Computed values

Formula  Space group  Method  Formation energy from the elements [eV per atom]
B2NP  P-4m2  LAK  -0.39
MgScIrNi  F-43m  DFT-HSE06  -0.64
MgZn4SSe4  I-4m2  DFT-r2SCAN  -0.99
Sn3Se2Te  P21/m  DFT-PBEsol  -0.39
ScZrCdZn  P4mm  MACE-MPA-0 (machine-learned potential)  -0.25
Hf4AlSnC2  P-6m2  DFT (LDA)  -0.81
Sc3NiAu2  P4/mmm  DFT-PBEsol  -0.70
In4P3Sb  Pmm2  r2SCAN+SOC  -0.31
BaIr2Co  R3m  MACE-MPA-0 (machine-learned potential)  -0.05
Sn5Ge2Pb3  Imm2  DFT-HSE06  0.15
CsCu3S2  C2/m  BEEF-vdW  -0.51
Ba2SrNiO4  C2/c  DFT-PBEsol  -2.20